W(110) (clean surface), reaction AlMe3 → C3H8Al* + H* (by C-H scission; AlMe3 = trimethylaluminium) at a full inhibitor layer of butanethiol (bound by BuSH → C4H9* + S* + ½ H2; 2.7 per nm²), 10 Pa gas pressure, 1.48 nm² cell by transition-state theory on r2SCAN+rVV10 (remark: not checked against measurements; the inhibitors move aside, over an unknown barrier; with estimated vibrations) → log10 of the net rate per site in s⁻¹, ignoring competing reactions (150 °C) -5.1, log10 of the net rate per site in s⁻¹, ignoring competing reactions (250 °C) -4.5, log10 of the net rate per site in s⁻¹, ignoring competing reactions (350 °C) -4.1
methylated amorphous SiO2 (a model of SiOCH), with 2.8 Si-CH3 and 1.4 OH per nm², carrying the product of O-H* + Ru(cymene)(chd) → O-Ru(cymene)(chd·H)*, reaction Ru(cymene)(chd·H)* + H2 → Ru(chd·H)(H2)* + cymene (with further changes of bonds), 10 Pa gas pressure, 1.45 nm² cell by transition-state theory on ωB97M-V//r2SCAN+rVV10 (remark: not checked against measurements; a lower path may exist; one patch of a glass that a learned potential made; other bonds change too; the slab may have a lower form; with estimated vibrations) → log10 of the net rate per site in s⁻¹, ignoring competing reactions (150 °C) -14.9, log10 of the net rate per site in s⁻¹, ignoring competing reactions (250 °C) -11.3, log10 of the net rate per site in s⁻¹, ignoring competing reactions (350 °C) -8.9, log10 of the net rate per site in s⁻¹, ignoring competing reactions (450 °C) -7.1
amorphous Al2O3 with 7.2 OH per nm², reaction GaCl3 → GaCl2* + Cl*, 1.11 nm² cell, gas at 10 Pa by transition-state theory on r2SCAN+rVV10 (remark: this method missed its lab check on sticking probabilities; a higher saddle may lie on the way; includes a surface proton's move; one patch of a glass that a learned potential made; other bonds change too; the product can fall back, so it assumes a further step that takes 1 s; the slab has a lower form) → log10 of the net rate per site in s⁻¹, ignoring competing reactions (150 °C) -4.6, log10 of the net rate per site in s⁻¹, ignoring competing reactions (250 °C) -3.8, log10 of the net rate per site in s⁻¹, ignoring competing reactions (350 °C) -3.3, log10 of the net rate per site in s⁻¹, ignoring competing reactions (450 °C) -2.9
a-Si3N4 with 4.3 NH2/nm² and 4.3 NH/nm², reaction [C5H7O2]* + Ru(chd)(CO)3 → [C5H7O2]Ru(chd)(CO)2* + CO (Ru(chd)(CO)3 = tricarbonyl(1,3-cyclohexadiene)ruthenium) at a full inhibitor layer of acetylacetone (enol) (bound by Hacac + NH2* → C5H7O2* + NH3; 3.4 per nm²), less one molecule per cell,, 10 Pa gas pressure, 1.16 nm² cell by transition-state theory on HSE06-D3(BJ)//r2SCAN+rVV10 (remark: not checked against measurements; a lower path may exist; from a constrained structure, not a true saddle; its edge-sharing tetrahedra may be unusually reactive; one patch of a glass that a learned potential made; the separated products may be too high; the slab has a lower form; with estimated vibrations) → log10 of the net rate per site in s⁻¹, ignoring competing reactions (150 °C) -16.3, log10 of the net rate per site in s⁻¹, ignoring competing reactions (250 °C) -13.3, log10 of the net rate per site in s⁻¹, ignoring competing reactions (350 °C) -11.3
Ru(0001) (clean surface), reaction Hf(NMe2)4 → Hf(NMe2)3* + NMe2* (Hf(NMe2)4 = tetrakis(dimethylamido)hafnium) at a full inhibitor layer of butanoic acid (bound by nPrCOOH → C4H7O2* + ½ H2; 6.3 per nm²), 10 Pa gas pressure, 1.57 nm² cell by transition-state theory on rev-vdW-DF2//r2SCAN+rVV10 (remark: not checked against measurements; a structure isn't fully relaxed; a surface atom is drawn up, over an unknown barrier; from a constrained structure, not a true saddle; the final products' energy is unknown; the inhibitors move aside, over an unknown barrier; with estimated vibrations) → log10 of the net rate per site in s⁻¹, ignoring competing reactions (150 °C) -87.1, log10 of the net rate per site in s⁻¹, ignoring competing reactions (250 °C) -71.8, log10 of the net rate per site in s⁻¹, ignoring competing reactions (350 °C) -61.3
a-HfO2 with a surface OH coverage of 6.7 per nm², reaction O-H* + HfCp2Me2 → O-Hf(C5H5)2Me* + CH4 (HfCp2Me2 = bis(cyclopentadienyl)dimethylhafnium) at a full inhibitor layer of acetic acid (bound by AcOH + OH* → C2H3O2* + H2O; 6.7 per nm²), less one molecule per cell,, 10 Pa gas pressure, 1.19 nm² cell by transition-state theory on r2SCAN+rVV10 (remark: not checked against measurements; a surface atom is drawn up, over an unknown barrier; an unconfirmed saddle; one patch of a glass that a learned potential made; with estimated vibrations) → log10 of the net rate per site in s⁻¹, ignoring competing reactions (150 °C) -10.0, log10 of the net rate per site in s⁻¹, ignoring competing reactions (250 °C) -8.5, log10 of the net rate per site in s⁻¹, ignoring competing reactions (350 °C) -7.5